DFT results

When orthorhombic BiAgSBr2 in Cmcm, No. 63 is calculated with HSE, the calculated minimum vertical gap between the valence and conduction bands is 1.39 eV.
We ran r²SCAN+rVV10 on orthorhombic Li13N3S2 in Amm2, No. 38 and found that its mean atomic volume is 11 A^3/atom.
When orthorhombic CsI2Br (cesium bromodiiodide) in Pnma, No. 62 is calculated with r²SCAN+rVV10, the mean atomic volume is 43 A^3/atom.
When rhombohedral HgNa4As2 in R-3m, No. 166 is calculated with G0W0 with the Wannier-Mott model (from r²SCAN), the lowest G₀W₀-BSE excitation energy at Q = 0 is 1.83 eV.
When tetragonal PdAgKF6 in I-4, No. 82 is calculated with r²SCAN, the formation energy per atom is -1.9 eV per atom.
When monoclinic FeMgF6 in P2_1/c, No. 14 is calculated with r²SCAN+U, the calculated energy gap E_g of the lithium-filled host is 4.13 eV.
We ran spin-polarised G₀W₀@r²SCAN (with PBEsol+U's spin-orbit coupling added) on rhombohedral Mn2CoNiO6 in R3, No. 146 (start: r²SCAN) and found that its fundamental gap from one-shot GW on top of r2SCAN with SOC included is 1.57 eV, its conduction band edge spin splitting (r2SCAN+G0W0 with SOC) is 0.22 eV and its spin-orbit-corrected offset of the lowest empty d level above E_C in single-shot GW starting from r2SCAN is 0.00 eV.
We ran r²SCAN on monoclinic MoLaO4Br in Pc, No. 7 and found that its formation energy per atom is -2.7 eV per atom.
We ran r²SCAN on ZrTi3Si8 in Pmm2 and found that its net magnetic moment μ is 0.0 μB/atom.
Measurements on Cs2O (R-3m) find a formation enthalpy of -82.7 kcal/mol (298 K). We ran GGA-PBE on hexagonal Cs2O (caesium oxide) in P-62m, No. 189 and found that its formation energy per atom is -0.9 eV per atom.
When monoclinic MoTaO4 in P2/c, No. 13 is calculated with r²SCANh, the formation energy per atom is -2.6 eV per atom.
We ran r²SCAN+rVV10 on Cs2NiAs2 in Cmcm and found that its shear elastic modulus is 11 GPa and its E-modulus is 30 GPa.
When monoclinic Sn5S2I6 in C2/m, No. 12 is calculated with an optimally tuned hybrid with spin-orbit coupling, the calculated energy band gap is 2.0 eV.
We ran r²SCAN on the (110) surface of B2 TiNi in Pm-3m (no spin) and found that its E_surf is 1.8 J/m².
We ran r²SCAN+rVV10 on tetragonal In2RbCl2F5 in I4/mmm, No. 139 and found that its bulk modulus B_0 is 26 GPa.
When Pd8Zn in I4/mmm is calculated with r²SCAN, the shear elastic modulus is 51 GPa and the E-modulus is 139 GPa.